Calculated properties

Within DFT (PBE), Nb6PbSn (No. 200) is found to have a length of lattice vector a of 5.342 Å. Within DFT (PBE), a neutral interstitial oxygen atom (O_i) in TaSe2 (No. 194) (24-atom supercell) is found to have a DOS near EF (about ±0.4 eV) of 0.485 states/eV per atom. ordered In0.4Al0.6As (No. 5) was studied in HSE06@PBE, where its calculated largest spacing between adjacent energy levels near the Fermi level equals 1.468 eV and its calculated highest occupied to lowest unoccupied eigenvalue gap equals 1.468 eV. Within DFT (PBEsol), a neutral Ta vacancy in Be2YTaSi2 (P-3m1) (24-atom cell) is found to have a DOS near EF (about ±0.4 eV) of 0.320 states/eV per atom. Within DFT (PBE), Pb4Te3Se (Pm-3m) is found to have a formation energy per atom of -0.4 eV atom⁻¹. Within r2SCAN meta-GGA, Al3As2P (No. 36) (remark: doubtful: it includes the strain energy of another functional's geometry) is found to have a ΔH_mix relative to AlP (P63mc) and AlAs (P63mc) of 2.241 meV atom⁻¹. ordered Ge1.5Si1.5N4 (No. 174) was studied in DFT (PBE), where its length of lattice vector a equals 7.891 Å, its lattice parameter c equals 3.017 Å, its calculated density equals 4.228 g/cm3, its average nearest-neighbor distance equals 1.776 Å and its average distance from Si to its 4 nearest neighbors equals 1.756 Å. Within DFT (PBE), Cd3MnZn2O6 (Cm) is found to have a calculated density of 5.812 g/cm3, an average nearest-neighbor distance of 2.061 Å, a length of lattice vector a of 12.74 Å, a unit cell dimension b of 3.455 Å, a lattice parameter c of 8.296 Å and a cell angle beta (conventional cell) of 104.4 deg.